First-principles data

In experiments on SiO2 (phase not stated), the mean surface energy is 0.287 J/m². A (110) slab of orthorhombic tridymite (SiO₂) (space group C222₁, No. 20) (13.2 Å slab) was studied in MACE-MPA-0 (machine-learned potential), where its surface energy equals 1.69 J m⁻². Re₂AlB₂ (110) (space group Cmmm, No. 65) (5.9 Å slab) was studied in MACE-MPA-0 (machine-learned potential), where its surface energy equals 2.54 J m⁻². Within PBE, TiSnO₄ (100) (space group I4̄m2, No. 119) (7.8 Å slab) is found to have a surface energy of 0.60 J m⁻². GeSiO₄ (100) (space group Pmn2₁, No. 31) (8.3 Å slab) was studied in PBE+D3(BJ) (remark: doubtful: it includes the strain energy of another functional's geometry), where its surface energy equals 2.34 J m⁻². Within revPBE+D3(BJ), SrAgAs (112̄0) (space group P6₃/mmc, No. 194) (4.4 Å slab) (remark: doubtful: it includes the strain energy of another functional's geometry) is found to have a surface energy of 1.21 J m⁻². Within PBE, the (100) surface of CoNi2Si6 (space group I4/mmm) (7.6 Å film) is found to have a surface energy of 1.36 J m⁻². Within PBE, IrCuAl₄ (112̄0) (space group R3̄m, No. 166) (6.2 Å slab) is found to have a surface energy of 1.37 J m⁻². Within LDA, the (001) surface of rock-salt SrS (space group Fm-3m) (8.9 Å film) is found to have a surface energy of 0.51 J m⁻².